First-principles data

Calculations on CoRuZrSc (space group F4̄3m) (at the lattice parameters of ScZrRuIr) with r2SCAN meta-GGA yield an average nearest-neighbor distance of 2.804 Å and a ⟨d⟩ from the Co site to its 8 NNs of 2.804 Å.
Calculations on PbPt₂Ti₂Si (space group P4̄m2) with r2SCAN meta-GGA yield a formation enthalpy of -0.82 eV/atom.
Calculations on WK₂O₂F₄ (space group C2/m) with r²SCAN+D3(BJ)-ATM yield a mean high-frequency relative permittivity of 2.537 and a mean long-wavelength refractive index of 1.593.
Calculations on GaTiSi (space group Cmcm) (+1.6% strain along [010], no Poisson relaxation) with GGA-PBEsol (remark: without LO-TO splitting) yield a highest-frequency Γ mode without LO–TO splitting of 397 cm⁻¹.
Calculations on Al8In (space group I4/mmm) with GGA-PBEsol (remark: without LO-TO splitting) yield a highest-frequency Γ mode without LO–TO splitting of 285 cm⁻¹.
With MEAM (force field), we obtain for MnFe3 (space group Pm-3m) a V/N of 11.9 Å³ per atom.
With GGA-PBEsol, we obtain for Al₂MgO₄ spinel (space group Fd3̄m) (uniaxially strained by +2.4% along [111]) a calculated energy gap of 4.97 eV.
Calculations on Pb₂TeBr₂ (space group R3̄m) with DFT-LDA yield a K0 of 25 GPa.
Calculations on NiYSi (space group P6₃/mmc) with PET-OMat-S (machine-learned potential) yield a C44 of 48.75 GPa, a Poisson's ratio νH in the Hill approximation of 0.334, a vL (polycrystal) of 5.290 km s⁻¹, a speed of sound (shear waves, polycrystal) of 2.640 km s⁻¹ and an elastic Debye temperature θD of 335.3 K.
Calculations on Ga₂InAs₃ (space group Pmm2) with r2SCAN meta-GGA (remark: without LO-TO splitting) yield a highest-frequency Γ mode without LO–TO splitting of 263 cm⁻¹.
With GGA-PBEsol, we obtain for SnKSe₃ (space group P1̄) (remark: doubtful) a static dielectric constant κ of 13.6.
Calculations on ordered BeSnP₀.₅As₁.₅ (space group C2) ((001)-plane biaxial strain: -1.5%) with GGA-PBEsol yield a strain-induced change in total energy of 4.151 meV per atom and an average in-plane normal stress (+ tensile, − compressive) of -2.113 GPa.
With DFT-LDA, we obtain for alpha-AgGaO2 (space group R-3m) (+2% uniaxial strain along [11-20]) a lowest Γ-point phonon frequency excluding acoustic modes (imaginary reported as negative) of 88.57 cm⁻¹.
With HSE12s, we obtain for AlW₂C (space group P6₃/mmc) ((101̄0)-plane biaxial strain: -0.75%) an electronic density of states near the Fermi level (within about 0.2 eV) of 0.444 states/eV per atom, a strain-induced change in total energy of 1.948 meV per atom and an average in-plane normal stress (+ tensile, − compressive) of -3.416 GPa.
With r2SCAN meta-GGA, we obtain for Ga₂AlAg₃Sc₃Li₃ (space group Imm2) a maximum phonon frequency at Γ (simulation cell) of 396.6 cm⁻¹ and a LiScAgAl–LiScAgGa mixing energy (F4̄3m endmembers as reference) of 0.023 meV per atom.
Calculations on Zn4SSe3 (space group P-43m) (at 6 GPa) with TASK yield a calculated direct band gap of 3.330 eV.